- CsBaCO3F in P-6m2: LDA (remark: doubtful) mh* (harmonic average over directions) 4.498 mₑ
- YSc4InN6 in P3m1: PET-OMAD-S (machine-learned potential) minimum optical phonon frequency ω_min at the Γ point (imaginary modes negative) 86.89 cm-1, average lattice thermal conductivity at room temperature 10.42 W/m·K, κph(300 K) perpendicular to the c axis 11.45 W/m·K, c-axis component of the lattice thermal conductivity tensor at room temperature 8.339 W/m·K, κl,avg (300 K, no isotope scattering) 10.42 W/m·K
- Zn3PtGa4 in P4/mmm: HSE06 V/N 16 Å³/atom
- Sr2Mg4Pt2SnPb in Amm2: r2SCAN near-Fermi-level density of states (DOS, window half-width ≈ 0.4 eV) 0.510 states/eV per atom, maximum zone-centre vibrational frequency of the computational cell 265.2 cm-1, formation energy referenced to the I4mm phases of SrMg2PtSn and SrMg2PtPb 1.678 meV atom⁻¹
- LuSbO4 in P2/c: PET-OMAD-S (machine-learned potential) V/N 13 Å³/atom
- TiGe in P63/mmc: HISS V/N 18 Å³/atom
- LiYTe2 in P-3m1: PBEsol minimum optical phonon frequency ω_min at the Γ point (imaginary modes negative) 93.69 cm-1, direction-averaged optical dielectric constant 10.11, directionally averaged long-wavelength refractive index 3.179
- Y2La4Pd3Pt3 in I4/mmm: PET-MAD-S 1.6 (machine-learned potential) C44 10.46 GPa, VRH Poisson's ratio 0.409, aggregate compressional wave velocity VP 3.339 km/s, transverse elastic wave velocity in the polycrystal 1.311 km/s, θD^el 155.6 K